Calculated properties

Calculations on the (001) TiV$_5$W$_3$Ag surface in P4/nmm with PET-MAD, on structures that it relaxed and DFT didn't (remark: on (001), next to Ag and Ti) yield a H$_2$O dissociation final-state energy E$_{FS}$ (adjacent fragments, ML potential energies and geometries) of -0.26 eV.

With PET-MAD, on structures that it relaxed and DFT didn't, we obtain for the (110) W$_2$NiPt$_3$ surface in Pmmn (remark: on (110), O next to Ni and W, H to Pt) a H$_2$O dissociation final-state energy E$_{FS}$ (adjacent fragments, ML potential energies and geometries) of -1.37 eV.

With PET-MAD, on structures that it relaxed and DFT didn't, we obtain for the (100) MgNiIr$_5$CdB$_2$ surface in P2/m (remark: on the NiIr2 side of (100), next to Ir and Ni) a H$_2$O dissociation final-state energy E$_{FS}$ (adjacent fragments, ML potential energies and geometries) of -1.04 eV.